Q: What does PBEsol on r²SCAN+rVV10 geometries give for a substrate-free Hf0.5Zr0.5O2 film 6 cation layers thick, cut parallel to the (100) plane of the antipolar Pbca crystal (indexing cell: 10.0 × 5.2 × 5.1 Å, cation order: alternating Hf/Zr planes, biaxial strain: -3%, adsorbates: none) (remark: not checked against measurements; it may have no barrier to the lower form; only metastable)?
A: The surface energy (mean of both faces, relative to the equally strained crystal) is 1.9 J/m2, the energy relative to the bulk monoclinic (P21/c) phase without strain is 602.0 meV per cation and the magnitude of the difference between its faces' vacuum levels is 0.02 eV.

Task: estimate the HSE06 on r²SCAN+rVV10 geometries result for HfO2 in the orthorhombic Pbcn structure (lattice-matched to the polar phase's (001) plane under 0% biaxial strain, in its own preferred orientation by energy) (remark: not checked against measurements).
Answer: calculated band gap 6.5 eV

Task: estimate the RPA+rSE@PBEsol//r²SCAN+rVV10 result for H2O* on rutile TiO2(110) fluorinated with 5.2 on-top and 5.2 bridging F per nm² (adsorbed as the whole molecule, 0.87 per square nanometre) (remark: not checked against measurements; depends on the slab's thickness; the surface is metastable, as it has a lower form).
Answer: adsorption energy (negative if bound) -0.52 eV

Task: estimate the HSE06 ΔSCF result for a Zn atom (bonded to 5 O at 1.95 to 2.21 Å; 5.3 Å into the amorphous InGaZn4O7 from the interface) in a stack of amorphous Al2O3 on amorphous InGaZn4O7 (remark: atoms' shifts narrowly missed their lab check; one small model of the interface).
Answer: core-level Zn 2p binding-energy shift (relative to the mean line inside the amorphous InGaZn4O7) -0.16 eV

Q: What does PBEsol on r²SCAN geometries give for Al migration by the vacancy mechanism in W2C [P-31m] (on W's site, paired with a vacancy of W) (remark: not checked against measurements)?
A: The solute-vacancy binding energy (positive if they attract) is 0.06 eV.

Q: What does scalar-relativistic LDA give for the lithium–iodine neutral-atom pair in isolation (lowest-energy state found, with respect to the isolated atoms) (remark: not checked against measurements)?
A: The interaction energy (0.35 Å apart) is 926.1 eV, the interaction energy (0.4 Å apart) is 668.2 eV, the interaction energy (0.45 Å apart) is 499.0 eV, the interaction energy (0.5 Å apart) is 380.2 eV, the interaction energy (0.6 Å apart) is 227.0 eV and the interaction energy (0.7 Å apart) is 138.3 eV.

Q: What does rev-vdW-DF2 give for homoatomic Ru adatoms on the ruthenium (10-11) surface (surface cell area 0.93 nm²)?
A: The work function (1.1 per nm²) is 4.82 eV, the mean Bader charge per adsorbate (1.1 per nm²) is -0.06 e, the work function (15.1 per nm²) is 5.19 eV and the mean Bader charge per adsorbate (15.1 per nm²) is -0.04 e.

Task: estimate the harmonic transition-state theory on r²SCAN+rVV10//rev-vdW-DF2 result for the reaction Co(Me-amd)2* → Co(CH3NC(CH3)NCH2)(Me-amd)* + H* on Co(0001) (Me-amd: N,N'-dimethylacetamidinate) (remark: the same calculation in rev-vdW-DF2 missed its lab check on barriers; its magnetic state may differ from rev-vdW-DF2's; may be bound too weakly, as this method favours another spin).
Answer: log10 of the forward rate constant in s⁻¹ (200 °C) 5.6, log10 of the forward rate constant in s⁻¹ (300 °C) 6.8, log10 of the forward rate constant in s⁻¹ (400 °C) 7.7, log10 of the backward rate constant in s⁻¹ (300 °C, per site at unit coverages) 7.2 and log10 of the reaction probability per collision from the gas (300 °C) 0.0

Q: What does DFT-r2SCAN give for substitutional Cl_O in the a-SiO2-based stack between Ru(0001) electrodes, O excess 1.1 nm⁻² (at interface 1, 2.1 Å away from the last atomic plane of the electrode, bonded to 1×Ru and 1×Si, 10.5×10¹³ cm⁻²) (remark: one site in one model; the defect moves or rebonds away from this site)?
A: The number of Bader electrons that the electrode gains from the defect is 0.14, the length of the Cl atom's shortest bond, to Ru is 2.46 Å and the Bader charge of the Cl atom is -0.47 e.

Task: estimate the DFT-HSE06 result for Au replacing Ga in β-Ga2O3 [C2/m, monoclinic] (lowest-energy structure taken separately for each charge) (remark: not checked against measurements).
Answer: lowest principal value of the elastic dipole (positive if it expands the crystal) (charge 0) 5.3 eV, middle principal value of the elastic dipole (positive if it expands the crystal) (charge 0) 7.1 eV and highest principal value of the elastic dipole (positive if it expands the crystal) (charge 0) 18.3 eV

Task: estimate the LAK + Boltzmann transport with a constant relaxation time result for Li2PdIn [F-43m] (r2SCAN structure) (remark: the same calculation in r2SCAN missed its lab check on Hall coefficients for a constant mean free path; the mean Hall coefficient's sign depends on the scattering that is assumed).
Answer: ordinary weak-field Hall coefficient at 295 K (negative if electron-like) 0.540 ×10⁻¹⁰ m³/C

Q: What does HSE06 at r²SCAN's lattice give for P on Si's site next to interstitial N in 4H-SiC [P63mc] (4H polytype, charge 0, Cs symmetry, local vibrational mode: the 3rd highest of 3, mostly of atoms other than the defect's N and P, in a phonon gap) (remark: its lab check passed, but had no case like this)?
A: The harmonic wavenumber is 683 cm-1.

Q: What does DFT-r2SCAN give for the nearest metal to an H on metal at an O vacancy holding two H (charge +2) in a-InGaZnO4 model prepared by cooling at 270 K/ps (remark: such values missed their lab check; a learned potential made the glass; some sites include a lasting rearrangement of the glass)?
A: The size of the quadrupole coupling C_Q of ⁷¹Ga (mean over 5 sites where that is Ga) is 17.9 MHz, the size of the quadrupole coupling C_Q of ⁷¹Ga (lowest of 5 sites where that is Ga) is 9.9 MHz, the size of the quadrupole coupling C_Q of ⁷¹Ga (highest of 5 sites where that is Ga) is 27.9 MHz and the scatter (1σ) of the size of the quadrupole coupling C_Q of ⁷¹Ga (over 5 sites where that is Ga) is 6.6 MHz.

Q: What does HSE06 on r²SCAN geometries give for a Zn atom (bonded to 4 O at 1.90 to 2.31 Å) in amorphous In-Ga-Zn oxide (In:Ga:Zn = 1:3:2) (defect-free, quenched sample 3) (remark: such values missed their lab check; a learned potential made the glass)?
A: The quadrupole coupling C_Q of ⁶⁷Zn is 49.4 MHz.

Task: estimate the ωB97M-V//r²SCAN+rVV10 result for the reaction Ga* + 3 F* + 3 Al(CH3)3(g) → Ga vacancy + Ga(CH3)3(g) + 3 AlF(CH3)2(g) at a top Ga atom (originally bonded to 5 F) on amorphous GaF3 (1.39 nm² cell) (remark: r2SCAN+rVV10 missed its lab check on which materials etch; one site of one small amorphous model).
Answer: overall reaction energy per atom removed -0.55 eV

Task: estimate the PBEsol on r²SCAN geometries result for vacancy-assisted Fe migration in Mo [Im-3m, cubic] (substitutional on the Mo site, paired with V_Mo) (remark: the same calculation in r2SCAN missed its lab check on differences between solutes).
Answer: activation energy of diffusion with equilibrium vacancies 3.99 eV and activation energy of diffusion at a fixed vacancy concentration 1.01 eV

Task: estimate the PBE0-D3(BJ)/SMD//B3LYP-D4 result for the oxidation of the Ge–H bond in the SiGe cluster model GeH(SiH3)(OH)–H by HO2⁻ in water (1 M etchant, +3 explicit H2O, multi-step oxidation) (remark: this method missed its lab check; the change with temperature is unreliable; ωB97M-V's barriers for Ge and SiGe are far above those from measured etch rates).
Answer: log10 of the Eyring rate per bond in s⁻¹ (80 °C, 1 mol/L of etchant) -3.3

Q: What does PBEsol + Boltzmann transport with electron-phonon scattering give for Hg2 Rh1 [P4/mmm, tetragonal] (remark: the same calculation in r2SCAN missed its lab check; may not be converged)?
A: The phonon-limited resistivity at 295 K (along a) is 4.10 μΩ cm, the phonon-limited resistivity at 295 K (along c) is 7.21 μΩ cm, the phonon-limited resistivity at 295 K (from the conductivity's mean over directions) is 4.79 μΩ cm and the electron mean free path at 295 K, as ρλ over the phonon-limited resistivity is 29.9 nm.

Task: estimate the scalar-relativistic ωB97M-V result for an isolated pair of neutral Ca and Zr atoms (lowest electronic state found, head-on collision, by centre-of-mass energy) (remark: not checked against measurements).
Answer: distance of closest approach (at 1 eV) 2.279 Å, distance of closest approach (at 3 eV) 1.938 Å, distance of closest approach (at 10 eV) 1.647 Å, distance of closest approach (at 30 eV) 1.369 Å, distance of closest approach (at 100 eV) 1.067 Å and distance of closest approach (at 300 eV) 0.815 Å

Q: What does CCSD(T) with measured sublimation enthalpies and rev-vdW-DF2's formation energy of the solid give for the reaction Ni(acac)2(g) + 2 SiH2I2(g) → NiSi2(s) + 3 C2H2(g) + 4 CO(g) + 4 H2(g) + 4 HI(g) (acac: acetylacetonate)?
A: The reaction enthalpy at 298 K is 11.18 eV.

Q: What does HSE06 at r²SCAN's lattice give for a substitutional O impurity in Si (defect charge +1, point group C2v)?
A: The mean distance from O to 2 Si neighbours (for the defect's O, 64-site cell, one k-point) is 1.710 Å.

Q: What does a mean-field microkinetic model on r²SCAN+rVV10//rev-vdW-DF2 (worse than guessing on published processes) give for thermal-mode ALD of Mo3Si, step 1 MoF6, step 2 Si2Cl6, step 3 H2, on the Si-terminated Mo3Si(110) growth surface (doses: 10 Pa for 2 s then 100 Pa for 10 s then 100 Pa for 10 s, with 5 s purges) (remark: this model missed its lab check; saturation is unsure, as dense layers rebuild the surface; no growth of Mo3Si; that may be false, as this functional puts deposition too far uphill)?
A: The net Mo growth per cycle (100 °C) is 0.00 atoms/nm², the net Si growth per cycle (100 °C) is 0.00 atoms/nm², the net Mo growth per cycle (300 °C) is 0.12 atoms/nm² and the net Si growth per cycle (300 °C) is 0.00 atoms/nm².

Q: What does BEEF-vdW on rescaled rev-vdW-DF2 geometries give for a layer of atomic F on the W(110) surface (fluorine coverage 5.3 nm⁻²) (remark: the same calculation in rev-vdW-DF2 missed its lab check on pure metals)?
A: The mean adsorption energy per F atom (F taken from gaseous HF minus ½ H2, negative if exothermic) is -1.23 eV.

Task: estimate the r²SCAN-D4//PBE0-D3(BJ) result for the gas-phase reaction Ir(iPr-amd)(C2H4)2 + NH3 → Ir(NH2)(C2H4)2 + HiPr-amd (iPr-amd: N,N'-diisopropylacetamidinato) (remark: not checked against measurements).
Answer: reaction enthalpy at 298 K 128.1 kJ/mol

Q: What does rev-vdW-DF2//r²SCAN+rVV10 give for the etch step (*Ge)2(*SiH)GeH + HCl(g) → (*Ge)2(*SiH)GeCl + H2(g) (HCl replacing H) on Si0.5Ge0.5(100)-(2×1), with one H on each dimer atom (1.22 nm² cell) (remark: not checked against measurements; one random arrangement of the alloy)?
A: The adsorption energy before reaction (negative if bound) is -0.18 eV, the reaction energy (from the separated reactants to the separated products) is -0.73 eV, the reaction energy (from the separated reactants to the adsorbed products, before desorption) is -0.78 eV and the desorption energy of the gaseous product is 0.05 eV.

Q: What does DFT-r2SCAN give for a metal with a share of the trapped electrons at interstitial H (charge -1; with two electrons trapped on metals) in amorphous indium-gallium oxide (1:5 In:Ga) (remark: such values missed their lab check; a learned potential made the glass; some sites include a lasting rearrangement of the glass; most sites are probably less stable than at charge +1)?
A: The size of the quadrupole coupling C_Q of ⁷¹Ga (mean over 5 sites where that is Ga) is 24.2 MHz, the size of the quadrupole coupling C_Q of ⁷¹Ga (lowest of 5 sites where that is Ga) is 18.7 MHz, the size of the quadrupole coupling C_Q of ⁷¹Ga (highest of 5 sites where that is Ga) is 32.6 MHz and the scatter (1σ) of the size of the quadrupole coupling C_Q of ⁷¹Ga (over 5 sites where that is Ga) is 5.1 MHz.

Q: What does DFT-r2SCAN give for a Ge-centred dangling bond with Si₂Ge back-bonds near the SiO2/Si0.5Ge0.5(001) interface with Si0.5Ge0.5 at its own relaxed lattice constant (1.4 Å into the Si0.5Ge0.5 from interface 1, total charge 0, reaction: Ge• + H2 → Ge-H + H) (remark: one path at one site in one model; the released atom ends up bonded, not free; only H's modes are counted; the same calculation in HSE06 missed its lab check)?
A: The zero-point correction to the forward barrier (with hydrogen) is -0.151 eV, the zero-point correction to the forward barrier (with deuterium) is -0.107 eV, the zero-point correction to the reverse barrier (with hydrogen) is -0.186 eV, the zero-point correction to the reverse barrier (with deuterium) is -0.131 eV, the zero-point correction to the reaction energy (with hydrogen) is 0.035 eV and the zero-point correction to the reaction energy (with deuterium) is 0.025 eV.

Q: What does HSE06-D3(BJ)//r²SCAN+rVV10 give for the reaction Ru(tmm)(CO)3 → Ru(tmm)(CO)2* + CO (Ru(tmm)(CO)3 = tricarbonyl(trimethylenemethane)ruthenium) at a full inhibitor layer of butyltrihydroxysilane (bound by Si(nBu)(OH)3 + NH2* → SiC4H11O3* + NH3; 3.4 per nm²), less one molecule per cell, on a-Si3N4 with 4.3 NH2/nm² and 4.3 NH/nm² (1.16 nm² supercell) (remark: not checked against measurements; its edge-sharing tetrahedra may be unusually reactive; one patch of a glass that a learned potential made; the reference layer relaxed to a lower form; the slab has a lower form)?
A: The transition-state energy (relative to the separated reactants) is 1.61 eV, the activation barrier (from the adsorbed state) is 2.31 eV, the shift of the transition-state energy by the inhibitor (inhibited less uninhibited surface, each at its best site) is 0.76 eV, the reaction energy (from the separated reactants to the adsorbed products) is 1.12 eV and the reaction energy (from the separated reactants to the separated products) is 1.13 eV.

Task: estimate the DFT-HSE06 result for interstitial Te inside the layer in free-standing monolayer 2H-MoTe2 (remark: the same atoms are lower as another defect; the spin is unsure; may be a broken-symmetry spin state; such sites, shapes and spins missed their lab check).
Answer: net spin moment (charge 0) 0.0 μB and net spin moment (charge -2) 2 μB

Task: estimate the r²SCAN ΔSCF on r²SCAN+rVV10 geometries result for a surface O atom (bonded to H and 3 Al; donating an H bond to O; 2.9 Å below the surface's top heavy atom) of a-Al2O3 functionalized with OH at 7.2 groups/nm² (remark: one small patch, and a learned potential made the glass; the surface is metastable, as it has a lower form).
Answer: core-level O 1s binding energy (from the vacuum level, calibrated to one measured line) 537.35 eV, core-level O 1s binding-energy shift (relative to the substrate's own line) 1.32 eV, initial-state part of the O 1s shift (relative to the substrate's own line) 0.96 eV and final-state (screening) part of the O 1s shift (relative to the substrate's own line) 0.36 eV

Q: What does rev-vdW-DF2//PBE0-D3(BJ) give for the gas-phase reaction Si(CH3)3(OCH(CH2N(CH3)2)(CH3)) → CH3N(CH3)CH2CHCH2 + Si(CH3)3(OH) (remark: not checked against measurements)?
A: The reaction enthalpy at 298 K is 62.6 kJ/mol.

Task: estimate the HSE06 + Boltzmann transport with a constant relaxation time result for ZrAu3 [Pmmn] (r2SCAN structure, axes a < c < b) (remark: the same calculation in r2SCAN missed its lab check on Hall coefficients for a constant mean free path; the mean Hall coefficient's sign depends on the scattering that is assumed; so anisotropic that a polycrystal's value can lie far from the mean).
Answer: ordinary weak-field Hall coefficient at 295 K (negative if electron-like) (field along a) -2.98 ×10⁻¹⁰ m³/C, ordinary weak-field Hall coefficient at 295 K (negative if electron-like) (field along b) -1.08 ×10⁻¹⁰ m³/C, ordinary weak-field Hall coefficient at 295 K (negative if electron-like) (field along c) -1.65 ×10⁻¹⁰ m³/C and ordinary weak-field Hall coefficient at 295 K (negative if electron-like) (averaged over directions) -1.90 ×10⁻¹⁰ m³/C